DFT results

r2SCAN gives aluminum at the [1-10] tilt Σ11 (113) symmetric coincidence-site-lattice grain boundary in FCC Rh (replacing Rh at the most compressed boundary site, coverage of one solute atom per 0.84 nm²) (remark: this method missed its lab check) a segregation energy from a substitutional site in bulk Rh (negative if bound) of 0.00 eV.